Within scalar-relativistic r2SCAN, an isolated pair of neutral H and Ta atoms (lowest electronic state found, spin-unrestricted) is found to have an expectation value of S² (1.3 Å apart) of 6.01 and an expectation value of S² (1.4 Å apart) of 6.01.

Within scalar-relativistic r2SCAN, the isolated neutral Li–Fe diatomic system (lowest electronic state found, unrestricted calculation) is found to have an expectation value of S² (1.3 Å apart) of 3.92, an expectation value of S² (1.4 Å apart) of 3.91, an expectation value of S² (1.5 Å apart) of 3.90, an expectation value of S² (1.6 Å apart) of 3.91, an expectation value of S² (1.8 Å apart) of 3.96 and an expectation value of S² (2 Å apart) of 4.01.

Within scalar-relativistic r2SCAN, an isolated pair of neutral Ne and Cs atoms (lowest electronic state found, spin-unrestricted) is found to have an expectation value of S² (3.25 Å apart) of 0.75.

the isolated neutral Co–Re diatomic system (lowest electronic state found, unrestricted calculation) was studied in scalar-relativistic r2SCAN, where its expectation value of S² (0.3 Å apart) equals 2.01, its expectation value of S² (0.35 Å apart) equals 2.01, its expectation value of S² (0.4 Å apart) equals 2.01, its expectation value of S² (0.45 Å apart) equals 2.01, its expectation value of S² (0.5 Å apart) equals 2.03 and its expectation value of S² (0.6 Å apart) equals 6.01.

an isolated pair of neutral Zn and Ba atoms (lowest electronic state found, spin-unrestricted) was studied in scalar-relativistic r2SCAN, where its expectation value of S² (0.3 Å apart) equals 1.00, its expectation value of S² (0.35 Å apart) equals 1.00, its expectation value of S² (0.4 Å apart) equals 1.00, its expectation value of S² (0.45 Å apart) equals 6.00, its expectation value of S² (0.5 Å apart) equals 6.01 and its expectation value of S² (0.6 Å apart) equals 6.00.

an isolated pair of neutral Sc and Rb atoms (lowest electronic state found, spin-unrestricted) was studied in scalar-relativistic r2SCAN, where its expectation value of S² (0.25 Å apart) equals 2.02, its expectation value of S² (0.3 Å apart) equals 2.01, its expectation value of S² (0.35 Å apart) equals 2.02, its expectation value of S² (0.4 Å apart) equals 0.00, its expectation value of S² (0.45 Å apart) equals 0.00 and its expectation value of S² (0.5 Å apart) equals 0.00.

the isolated neutral Na–Xe diatomic system (lowest electronic state found, unrestricted calculation) was studied in scalar-relativistic r2SCAN, where its expectation value of S² (2 Å apart) equals 0.75, its expectation value of S² (2.2 Å apart) equals 0.75, its expectation value of S² (2.4 Å apart) equals 0.75, its expectation value of S² (2.6 Å apart) equals 0.75, its expectation value of S² (2.8 Å apart) equals 0.75 and its expectation value of S² (3 Å apart) equals 0.75.

Within scalar-relativistic r2SCAN, the isolated neutral Cd–Au diatomic system (lowest electronic state found, unrestricted calculation) is found to have an expectation value of S² (0.9 Å apart) of 0.75, an expectation value of S² (1 Å apart) of 3.76, an expectation value of S² (1.1 Å apart) of 3.76, an expectation value of S² (1.2 Å apart) of 0.76, an expectation value of S² (1.3 Å apart) of 0.76 and an expectation value of S² (1.4 Å apart) of 0.76.